First-principles data

Hf4N3 in I4/mmm, (100) surface, 6.7 Å film; MACE-MPA-0 (machine-learned potential); surface formation energy: 1.65 J m⁻²